{"formula": "Cr2Bi", "sg": "I4/mmm", "xc": "PBEsol", "remark": "doubtful", "computed energy band gap [eV]": 0.00}
{"formula": "Fe4HfTa", "sg": "No. 186", "case": "biaxially strained by +1.5% in the (0001) plane", "xc": "PBE", "density of states within about 0.4 eV of the Fermi energy [states/eV per atom]": 1.084, "near-EF spin polarization [%]": -10.20, "maximum spin magnetic moment on a single atom [μB]": 1.818, "half-trace of the in-plane stress tensor (compression negative) [GPa]": 4.317}